First-principles data

- BAl3N3P [Amm2]: HISS theoretical band gap 2.2 eV
- ScInAl2N4 [R3m], +1% biaxial strain in the (0001) plane: DFT-HSE06 theoretical band gap 2.8 eV
- MgTaIr2 [I4/mmm]: vdW-DF-cx theoretical band gap 0.0 eV
- α-LiGaO2 [R-3m]: DFT-r2SCAN theoretical band gap 4.9 eV [expt.: LiGaO2 (orthorhombic, Pna21): band gap 5.6 eV]
- ordered LiBa0.5Sr0.5P [Imm2]: MS2 theoretical band gap 1.4 eV
- CaPtIn5 [P4/mmm]: DFT-HSE06 theoretical band gap 0.0 eV
- Cs2H6GeO6 [R-3]: r2SCAN0 theoretical band gap 7.0 eV
- Cd5Be3Se4Te4 [R3m]: DFT-HSE06 theoretical band gap 1.1 eV